Simulation summary

[harmonic transition-state theory on r2SCAN+rVV10//rev-vdW-DF2] the reaction AlHBr* → AlH* + Br* on Mo(110) (remark: the same calculation in rev-vdW-DF2 missed its lab check on barriers; no saddle, as the path falls straight to the products): log10 of the reverse rate constant in s⁻¹ at 300 °C, per site at unit coverages = 9.1
[harmonic transition-state theory on optB88-vdW//rev-vdW-DF2] formation of Hhfac* and NH₂NH* from hfac* and N₂H₄* on Cu(111), Hhfac: hexafluoroacetylacetone (enol), hfac: hexafluoroacetylacetonate (remark: the same calculation in rev-vdW-DF2 missed its lab check on barriers): log10 of the reverse rate constant in s⁻¹ at 300 °C, per site at unit coverages = 11.9
[harmonic transition-state theory on RPBE//rev-vdW-DF2] reaction Ru(C2H5)Cp(CO)2* → Ru(C2H5)Cp(CO)* + CO* on Ru(10-11) (remark: a bond is so stretched that an adsorbate may be little more than its pieces; the saddle is mainly another motion than the bond's breaking): log10 of the reverse rate constant in s⁻¹ at 300 °C, per site at unit coverages = -3.5
[harmonic transition-state theory on r2SCAN+rVV10//rev-vdW-DF2] the reaction Ti(C6H6)2* → Ti(C6H6)* + C6H6* on Si-terminated C54-TiSi2(111) precovered with 17.6 Si per nm², 1.82 nm² cell (remark: the same calculation in rev-vdW-DF2 missed its lab check on clean surfaces' barriers; the surface itself rearranges; the layer rearranges into a lower form than its reference; an adsorbed state may be short-lived; the layer is metastable; DFT didn't follow the whole path): log10 of the reverse rate constant in s⁻¹ at 300 °C, per site at unit coverages = -3.8
[harmonic transition-state theory on RPBE//rev-vdW-DF2] the reaction Al(CH3CH(CH2)CH3)2(Me-amd)* → Al(CH3CH(CH2)CH3)(Me-amd)* + CH3CH(CH2)CH3* on Al/Co-terminated CoAl(110), Me-amd: N,N'-dimethylacetamidinate (remark: the saddle has no imaginary mode on a rigid slab): log10 of the reverse rate constant in s⁻¹ at 300 °C, per site at unit coverages = -4.0, log10 of the probability of reaction per surface impingement from the gas at 300 °C = -19.8
[harmonic transition-state theory on RPBE//rev-vdW-DF2] surface step TaI₅* + Al* ⟶ TaI₄* + AlI* on Al₃Ta(110) terminated by Al (remark: the surface itself rearranges; close to its periodic image, so may depend on the cell's size): log10 of the reverse rate constant in s⁻¹ at 300 °C, per site at unit coverages = 2.6
[harmonic transition-state theory on r2SCAN+rVV10//rev-vdW-DF2] the reaction SiI* + H* → HI* + Si* on Si-terminated tetragonal MoSi2(112) (remark: the same calculation in rev-vdW-DF2 missed its lab check on barriers; only an estimate, as no saddle converged): log10 of the reverse rate constant in s⁻¹ at 300 °C, per site at unit coverages = 11.9
[harmonic transition-state theory on rev-vdW-DF2] the reaction SiH2F* → SiHF* + H* on Si-terminated tetragonal WSi2(112) (remark: this method missed its lab check on barriers; the surface itself rearranges): log10 of the reverse rate constant in s⁻¹ at 300 °C, per site at unit coverages = 5.0
[harmonic transition-state theory on RPBE//rev-vdW-DF2] reaction Al(C2H5)2(Cp)* → Al(C2H5)(Cp)* + C2H5* on Al-terminated θ-CuAl2(001) (remark: a bond is so stretched that an adsorbate may be little more than its pieces): log10 of the reverse rate constant in s⁻¹ at 300 °C, per site at unit coverages = 3.9
[harmonic transition-state theory on optB88-vdW//rev-vdW-DF2] the reaction Ti(N(CH3)2)2Cl* + Al(CH3)3Cl* → Ti(N(CH3)2)2(CH3)Cl* + Al(CH3)2Cl* on Al-terminated γ-TiAl(110) (remark: the same calculation in rev-vdW-DF2 missed its lab check on barriers; only an estimate, as no saddle converged): log10 of the reverse rate constant in s⁻¹ at 300 °C, per site at unit coverages = -1.4
[harmonic transition-state theory on RPBE//rev-vdW-DF2] C–C scission step star-C4* → CCC* + C* on the Si-terminated (111) facet of CoSi₂, star-C4: three bare carbon atoms around a fourth (remark: the surface itself rearranges; a lower minimum than the products' lies just after the saddle): log10 of the reverse rate constant in s⁻¹ at 300 °C, per site at unit coverages = 4.6
[harmonic transition-state theory on RPBE//rev-vdW-DF2] dissociation of adsorbed NbF₂ into NbF* and F* on Si-terminated NbSi₂(10-12) (remark: the saddle has no imaginary mode on a rigid slab): log10 of the reverse rate constant in s⁻¹ at 300 °C, per site at unit coverages = 6.0
[harmonic transition-state theory on RPBE//rev-vdW-DF2] CH₃OH* dissociation to CH₃O* + H* on CO/Rh(111) with 9.9 CO species/nm², simulation cell of 1.01 nm² in the surface plane (remark: the barrier may be too high, as the path starts above the reactants' lowest state): log10 of the reverse rate constant in s⁻¹ at 300 °C, per site at unit coverages = 6.0, log10 of the reactive uptake coefficient at 300 °C, excluding site blocking by the layer = -20.2
[harmonic transition-state theory on rev-vdW-DF2] dissociation of adsorbed Ti(C₂H₄)Br₃ into adsorbed TiBr₃ and C₂H₄ on the Al-terminated Al₃Ti(110) surface (remark: this method missed its lab check on barriers; the program warned about an electronic state): log10 of the reverse rate constant in s⁻¹ at 300 °C, per site at unit coverages = 11.6
[harmonic transition-state theory on optB88-vdW//rev-vdW-DF2] reaction of adsorbed MoF₆ with adsorbed H to produce adsorbed MoF₅ and HF on the Mo/N-terminated (001) surface of β-Mo₂N (remark: the same calculation in rev-vdW-DF2 missed its lab check on barriers; the saddle has no imaginary mode on a rigid slab; a lower path, on which other bonds change too, may exist; a lower minimum than the products' lies just after the saddle): log10 of the reverse rate constant in s⁻¹ at 300 °C, per site at unit coverages = -5.4
[harmonic transition-state theory on rev-vdW-DF2] SiI₃N(C(CH₃)(NCH(CH₃)₂))(CH(CH₃)₂)* decomposition to SiI₃* and iPr-amd* on CoSi(100) with Co/Si termination, iPr-amd: N,N'-diisopropylacetamidinate (remark: this method missed its lab check on barriers; only an estimate, as no saddle converged): log10 of the reverse rate constant in s⁻¹ at 300 °C, per site at unit coverages = -16.0, log10 of the probability of reaction per surface impingement from the gas at 300 °C = -0.1
[harmonic transition-state theory on optB88-vdW//rev-vdW-DF2] reaction IrCp(CO)2* → Ir(cyclo[CCHCHCHCH])(CO)2* + H* on Ir(211) (remark: the same calculation in rev-vdW-DF2 missed its lab check on barriers; it probably has a faster way to split): log10 of the reverse rate constant in s⁻¹ at 300 °C, per site at unit coverages = 1.7, log10 of the probability of reaction per surface impingement from the gas at 300 °C = 0.0
[harmonic transition-state theory on optB88-vdW//rev-vdW-DF2] dissociation step *Al(CH₃)₂Br → *Al(CH₃)Br + *CH₃ on the (110) facet of W (remark: the same calculation in rev-vdW-DF2 missed its lab check on barriers; a bond is so stretched that an adsorbate may be little more than its pieces; no saddle, as the path falls straight to the products; a reactant or product has no intact minimum): log10 of the reverse rate constant in s⁻¹ at 300 °C, per site at unit coverages = 8.5
[harmonic transition-state theory on r2SCAN+rVV10//rev-vdW-DF2] dissociation of adsorbed Ru(PF₃)₄ into adsorbed Ru(PF₃)₃ and PF₃ on the Al-terminated RuAl(100) surface (remark: the same calculation in rev-vdW-DF2 missed its lab check on barriers; an adsorbate has partly split): log10 of the reverse rate constant in s⁻¹ at 300 °C, per site at unit coverages = -15.2
[harmonic transition-state theory on r2SCAN+rVV10//rev-vdW-DF2] elementary step H₂O* + Cl* ⟶ HCl* + OH* on Ni-terminated δ-phase Ni₂Si(100) (axes b < a < c) (remark: the same calculation in rev-vdW-DF2 missed its lab check on barriers): log10 of the reverse rate constant in s⁻¹ at 300 °C, per site at unit coverages = 12.8
[harmonic transition-state theory on rev-vdW-DF2] HI* + * → H* + I* on Si-terminated TaSi₂(10-12), with * a surface site (remark: this method missed its lab check on barriers; the surface itself rearranges): log10 of the reverse rate constant in s⁻¹ at 300 °C, per site at unit coverages = -1.4
[harmonic transition-state theory on RPBE//rev-vdW-DF2] the reaction CNH* → CN* + H* on Sc/Si-terminated ScSi(010) (axes c < a < b) (remark: the program warned about an electronic state): log10 of the reverse rate constant in s⁻¹ at 300 °C, per site at unit coverages = -2.1